Calculated properties

At the r2SCAN+rVV10 level, the (001) surface plane of tetragonal Ag2 Hg1 Si1 Te4 in I-42m (remark: may be polar) shows a surface energy σ of 0.9 J m⁻².

According to r2SCAN+rVV10, the (111) surface of SbPO2F6 in P-1 has a surface energy σ of 0.1 J m⁻².

At the r2SCAN+rVV10 level, the (01-18) surface plane of rhombohedral As1 Bi1 Se2 Te1 in R3m shows a surface energy σ of 0.4 J m⁻².

According to r2SCAN+rVV10, the (20-1) surface plane of monoclinic In2 Se5 in C2 has a surface energy σ of 0.1 J m⁻².

According to r²SCAN, the (11-2) surface plane of monoclinic Ge2 O12 Y5 in C2/m has a surface energy σ of 0.9 J m⁻².

At the r²SCAN level, the (301) surface plane of tetragonal Rb2 S4 Sn1 Zn1 in I-4 shows a surface energy σ of 0.3 J m⁻².

At the r²SCAN level, the (11-20) surface plane of rhombohedral Al2 Cd2 O5 in R3m shows a surface energy σ of 0.4 J m⁻².

At the r²SCAN level, the (31-1) surface of GdMoO4Cl in C2/m shows a surface energy σ of 0.5 J m⁻².

At the r²SCAN level, the (10-1) surface plane of triclinic N4 Sr4 Ti1 in P-1 shows a surface energy σ of 0.8 J m⁻².

According to r²SCAN, the (30-31) surface plane of hexagonal Cs1 Pt1 in P63/mmc (remark: perhaps lowered by a distortion) has a surface energy σ of 0.3 J m⁻².

At the r²SCAN level, the (001) surface plane of tetragonal Al1 Tc3 W2 in P4/mmm shows a surface energy σ of 2.6 J m⁻².

According to r2SCAN+rVV10, the (100) surface plane of monoclinic I3 Li1 Pb1 in P21/m has a surface energy σ of 0.2 J m⁻².

At the r²SCAN level, the (100) surface plane of orthorhombic Ge1 In2 Mg1 N4 in Pmn21 shows a surface energy σ of 1.7 J m⁻².

According to r²SCAN, the (001) surface plane of tetragonal As1 Mg1 Na1 in P4/nmm has a surface energy σ of 0.3 J m⁻².

According to r²SCAN, the (100) surface plane of tetragonal Cd1 Ge2 P4 Zn1 in I-4 has a surface energy σ of 0.8 J m⁻².

At the r2SCAN+rVV10 level, the (100) surface of La6GaSi2 in Immm shows a surface energy σ of 1.1 J m⁻².